Calculated properties

Calculations on vacancy-mediated K diffusion in Ti2N [P42/mnm, #136] (on Ti's site, paired with a vacancy of Ti) with r2SCAN yield a K magnetic moment in the lowest-energy configuration of 0 Bohr magnetons, a ground-state relaxation volume of 6.0 Å3, a nearest potassium-nitrogen separation in the lowest-energy state of 2.59 Å and a nearest potassium-titanium separation in the lowest-energy state of 2.75 Å.
Calculations on 4-layer GaS with AbbA CaaC AbbA BaaB stacking (sites lettered from the bottom, anions in capitals) with r²SCAN+rVV10 (remark: not checked against measurements) yield a calculated energy band gap of 2.1 eV.
Calculations on Al vacancy migration in Ni2Al3 [P-3m1, #164] (self-diffusion, rich limits set by the pure elements or spontaneous vacancies, ignoring other compounds) with optB86b-vdW on r²SCAN geometries (remark: the same calculation in r2SCAN missed its lab check; diffusion in real samples may be far faster) yield a Q with thermal equilibrium vacancies (Ni-rich limit) of 2.49 eV and a Q with thermal equilibrium vacancies (Al-rich limit) of 3.52 eV.
With RPBE//r²SCAN+rVV10, we obtain for α-quartz SiO2(10-10) with 7.6 vicinal silanols per nm², after adsorbing 6.1 HCl per nm² (1.31 nm² cell) a vacuum-level shift ΔE_vac from the unmodified surface, with the slab-interior potential as reference of 0.76 eV.
Calculations on tetragonal (P42/nmc) ZrO2 with Ba on 6.25% of the cation sites and Ta on 12.5% of the cation sites (stress-free, one quasi-random Zr26Ta4Ba2O64 cell) with r2SCAN (remark: not checked against measurements; the tetragonal cell is distorted, and is tetragonal only on average) yield a shortest pseudocubic lattice parameter of 5.163 Å, an intermediate pseudo-cubic cell parameter of 5.194 Å and a longest pseudocubic lattice constant of 5.209 Å.
With r²SCAN+rVV10, we obtain for a single Bi adatom at a B step (with a triangular microfacet) of Ru(0001) (remark: this method missed its lab check on barriers; the slab's magnetism may be an artefact) an upper-terrace diffusion barrier (hopping) of 0.188 eV, a step-edge diffusion barrier (hopping along the step's foot) of 0.459 eV, a downhill hopping barrier across the step, from the upper edge of 0.652 eV and an ES barrier for descent by hopping, E_saddle(step) − E_saddle(terrace) of 0.578 eV.
With harmonic transition-state theory on rev-vdW-DF2, we obtain for Mo(OH)Cl4(ads) → MoOCl4(ads) + H(ads) on Si-terminated Mo5Si3(110) (remark: this method missed its lab check on barriers) a log10 of the forward rate constant in s⁻¹ at 200 °C of 5.9, a log10 of the forward rate constant in s⁻¹ at 300 °C of 7.1, a log10 of the forward rate constant in s⁻¹ at 400 °C of 8.0 and a log10 of the reverse rate constant in s⁻¹ at 300 °C, per site at unit coverages of 4.8.
With transition-state theory on rev-vdW-DF2//r²SCAN+rVV10, we obtain for the reaction O-In(acac)2* + H2O → O-In(OH)(acac)* + Hacac (co-reactant's ligand exchange; following O-H* + In(acac)3 → O-In(acac)2* + Hacac; the grafted In is bonded to one O and one OH of the surface) on hydroxylated wurtzite ZnO(0001), with 5.6 bridging OH per nm² (1.08 nm² cell) (remark: r2SCAN+rVV10 missed its lab check on barriers; a lower path may exist; the polar slab has an unscreened field; the products lie above the transition state) a lg(k/s⁻¹), intermediate → TS, at 400 °C of 7.0.
With RPBE//r²SCAN+rVV10, we obtain for the reaction Al* + 3 F* + 2 CF3COOH(g) → Al vacancy + AlF(CF3COO)2(g) + 2 HF(g) at a top Al atom (originally bonded to 5 F) on α-AlF3(01-12) at its fivefold site (1.92 nm² cell) (remark: r2SCAN+rVV10 missed its lab check on which materials etch) an overall reaction energy per atom removed of 3.46 eV.
With rev-vdW-DF2, we obtain for the band of the antisymmetric In-O stretch of O bonded to Hf and three In (mixed with the In-O stretch of O bonded to Hf and two In; one mode per cell) at the reacting site after the step HfCl4 → HfCl3* + Cl* on adsorbate-free bixbyite-structure In2O3(111) (1.8 nm² cell) (remark: the product may have lower forms) an average length of the stretching bonds of 2.203 Å.
Calculations on an N vacancy with 2 F atoms added near the interface between Si2N2O and Si(001) (0.2 Å into the Si from interface 1) with HSE06 (remark: one site in one model) yield a net spin magnetic moment in charge state +3 of 0.00 Bohr magnetons.
Calculations on a Ca–Cl defect pair (Ca_Al–Cl_O) in alpha-Al2O3 (charge +1, spin 1/2, about C1 symmetry, nucleus: Al with 6 O at 1.80 to 2.04 Å, 2.01 Å from the atom with the most spin) with DD-PBE0 on HSE06 geometries (remark: the isotropic part lacks core polarization) yield a ²⁷Al isotropic hyperfine coupling constant of -14.5 MHz and a ²⁷Al anisotropic hyperfine constant b (A∥ = a + 2b) of 0.57 MHz.